Computed values

r2SCAN gives TiNiGe₂ [Pmn2₁, orthorhombic] a volume per atom of 14.7 A^3/atom.
PBE gives a (110) slab of B2 nickel monoaluminide [Pm-3m, cubic] (10.1 Å film) a DOS near EF (about ±0.2 eV) of 0.487 states/eV per atom.
Stillinger-Weber (force field) gives Zn₅SSe₃Te [Imm2, orthorhombic] a G_VRH of 31.52 GPa and a Hill-averaged Young's modulus of 83.23 GPa.
PBE predicts that a (11-20) slab of InN (indium mononitride) (10.7 Å film) has a CBM depth below vacuum of 4.97 eV. Experimentally, InN (P63mc) has an electron affinity of 5.7 eV.
PET-OMat-S (machine-learned potential) gives a (010) slab of Fe₃NiSi₂ [Amm2, orthorhombic] (7.8 Å film) a surface energy of 1.50 J/m2.
PBE predicts that BeZnS₂ [P3m1, trigonal] (under -3% of biaxial strain in the (0001) plane) has a lattice parameter a of 3.531 Å and a lattice constant c of 6.112 Å.
LDA gives the point defect Ba_K in KCuH₃ [I4/mcm, tetragonal] (1 in 8) a calculated energy of the lowest unoccupied state relative to the highest occupied state of 0.000 eV.
PBEsol predicts that BaSr₃Cl₈ [Pm-3m, cubic] has a harmonic average of the effective mass of holes over crystal directions of 1.041 m₀, a G_VRH of 14.10 GPa, a Hill-averaged Young's modulus of 37.53 GPa, a maximum phonon frequency at Γ (simulation cell) of 207.7 cm⁻¹, a mixing energy relative to SrCl₂ and BaCl₂ in the Fm-3m structure of 5.461 meV atom⁻¹ and a VRH Poisson's ratio of 0.331.
LDA predicts that the point defect Ga_Co in FeCoC₂O₆ [R-3, rhombohedral] (1 in 4) has a net spin magnetization integrated over the cell of 24 μ_B and a largest on-site spin moment of 3.538 μ_B.
PET-OMAD-S (machine-learned potential) predicts that Bi₃GaBr₃ [Pm-3m, cubic] has a second-order elastic constant C11 of 77.04 GPa, a second-order elastic constant C12 of 21.54 GPa, a second-order elastic constant C44 of -0.88 GPa and a maximum phonon frequency at Γ (simulation cell) of 130.2 cm⁻¹.
MS2 gives Hf3TaC4 [P-43m] a DOS near EF (about ±0.4 eV) of 0.299 states/eV per atom.
PBE predicts that a (001) slab of ScAg₂ [I4/mmm, tetragonal] (4.5 Å film) has an electron work function of 4.18 eV.